First-principles data

DFT-r2SCAN gives orthorhombic Ba1 H1 Lu1 O2 (space group Imma, #74) an ε_elec from r2SCAN of 4.20.

r2SCAN+rVV10 gives the (001) surface of LuPd (space group Cmcm) a workfunction of 3.73 eV.